Simulation summary

Ti2NbSn (P4/mmm, No. 123) / r2SCAN / density of electronic states g(E) within roughly 0.2 eV on either side of the Fermi level 0.694 states/eV per atom / mean Fermi velocity ⟨vF⟩ 3.739 10⁵ m/s / ħω_p (directional average) 3.921 eV / free-carrier plasma energy in the ab plane 3.994 eV / ωp ∥ c 3.770 eV / ⟨ρλ⟩ (orientational average) 13.58 10⁻¹⁶ Ω m²
Rh2Ga2Ge (P-3m1, No. 164), fixed Co2Ga2Ge cell / PBEsol / density of electronic states g(E) within roughly 0.2 eV on either side of the Fermi level 0.360 states/eV per atom
Mg4InSn (P4/mmm, No. 123) / HSE06 / density of electronic states g(E) within roughly 0.2 eV on either side of the Fermi level 0.243 states/eV per atom
Nb2W3Al (R-3m, No. 166), fixed Nb2V3Al cell / r2SCAN+SOC / density of electronic states g(E) within roughly 0.2 eV on either side of the Fermi level 0.384 states/eV per atom
MgRh2PtB (P4/mmm, No. 123) / TM / density of electronic states g(E) within roughly 0.2 eV on either side of the Fermi level 0.714 states/eV per atom
Ba2As (I4/mmm, No. 139) / HSE06 / density of electronic states g(E) within roughly 0.2 eV on either side of the Fermi level 0.378 states/eV per atom
CoNiAg4 (P4/mmm, No. 123) / BLYP / density of electronic states g(E) within roughly 0.2 eV on either side of the Fermi level 0.837 states/eV per atom / spin polarization P close to the Fermi level -43.31 % / maximum local spin moment 1.719 μB
Ta2RuAl (Immm, No. 71), fixed Mo2RuAl cell / HSE06 / density of electronic states g(E) within roughly 0.2 eV on either side of the Fermi level 0.445 states/eV per atom / mean Fermi velocity ⟨vF⟩ 5.407 10⁵ m/s
Ca3IrAl3Si2 (P-62m, No. 189) / SCAN (remark: doubtful) / density of electronic states g(E) within roughly 0.2 eV on either side of the Fermi level 0.658 states/eV per atom
SrTiSb (I4/mmm) / revTPSS / density of electronic states g(E) within roughly 0.2 eV on either side of the Fermi level 1.070 states/eV per atom
silver gallium diselenide (Pmn2_1, No. 31) / r2SCAN / density of electronic states g(E) within roughly 0.2 eV on either side of the Fermi level 0.036 states/eV per atom / E − E(I-42d) 89.00 meV atom⁻¹
BaPtZnIn (R3m), +1.5% uniaxial strain along [0001], other dimensions held / HSE12s+SOC / density of electronic states g(E) within roughly 0.2 eV on either side of the Fermi level 0.456 states/eV per atom / mean Fermi velocity ⟨vF⟩ 5.172 10⁵ m/s